## reaction star-C4* → CCC* + C* on Si-terminated PtSi(011) (axes b < a < c), star-C4: three bare carbon atoms around a fourth
optB88-vdW//rev-vdW-DF2 results
remark: not checked against measurements; the surface itself rearranges
ΔE of reaction with adsorbates at infinite separation: -0.64 eV

## pristine W(110), tetrakis(ethylmethylamido)hafnium adsorbed on a full inhibitor layer of butanal (bound by butanal → C4H7O* + ½ H2; 4.0 per nm²), less one molecule per cell,, A = 1.48 nm² per cell
r2SCAN+rVV10 results
closest approach of the molecule's H to any surface W atom: 2.49 Å
height of the precursor Hf atom above the topmost heavy atom of the undisturbed layer: 2.1 Å
net Bader charge on the adsorbed molecule: 0.04 e